r2SCAN with HSE06 band edges gives a germanium vacancy (V<sub>Ge</sub>) in pyrite-type GeN<sub>2</sub> a 300 K emission peak width (FWHM) for capture of a CBM electron by the -3 charge state of 0.34 eV. r2SCAN meta-GGA gives a rhombohedral palladium monotelluride(10-10) slab [R3m] (terminated by Pd over 2 Te (out of 3 Te) and 2 Pd and, on the other side, terminated by Te (out of 3 Te) over 2 Pd) an average surface energy of 0.51 J m-2 and a tensile surface stress averaged over both faces and all in-plane directions of 0.9 N/m. r2SCAN meta-GGA predicts that a hexagonal CaCu<sub>5</sub>(10-11) slab [P6/mmm] (terminated by CaCu<sub>2</sub> over Cu) has a vacuum work function of 3.15 eV. r2SCAN with HSE06 band edges predicts that a gallium vacancy (V<sub>Ga</sub>) in monoclinic Ga<sub>4</sub>S<sub>7</sub>Sn [Pc] (Wyck. 2a, frac. coords. 0.5 0.07 0.0) (remark: further charges may be stable) has a no. of unpaired e⁻ (charge +3) of 0.00, a no. of unpaired e⁻ (charge +1) of 0.00, a no. of unpaired e⁻ (charge -1) of 0.00, a no. of unpaired e⁻ (charge -2) of 1 and a no. of unpaired e⁻ (charge -3) of 0.00. r2SCAN with HSE06 band edges gives interstitial hydrogen (H<sub>i</sub>) in monoclinic Bi<sub>3</sub>InMo<sub>2</sub>O<sub>12</sub> [C2/c] a full width at half maximum of the emission band at 300 K for hole capture at charge 0 of 0.63 eV. r2SCAN with HSE06 band edges gives interstitial hydrogen (H<sub>i</sub>) in trigonal As<sub>2</sub>O<sub>6</sub>Sr [P-31m] a trap level E<sub>t</sub> − E<sub>v</sub> (+/−) of 4.59 eV and a trap depth E<sub>c</sub> − E<sub>t</sub> (+/−) of 1.00 eV. r2SCAN meta-GGA gives a self-trapped hole in Ag7TaS6 [Pc] (remark: no self-trapped carrier was found) a polaron self-trapping energy of 0.00 eV. r2SCAN meta-GGA gives a random alloy of Ag<sub>0.254</sub>Pd<sub>0.746</sub> [Fm-3m] a formation enthalpy of -0.03 eV atom⁻¹.